Simulation summary

With MACE-MPA-0 (machine-learned potential), we obtain for trigonal SnSi₃Ge₄ (P3m1, No. 156) (biaxial ε∥ = +2.4%, (0001) plane) a volume per atom of 24.4 Å³ per atom.
With PBE, we obtain for rhombohedral Ga₃InP₄ (R3m, No. 160) (-1.2% strain applied along the [1-100] axis) a volume per atom of 22.1 Å³ per atom.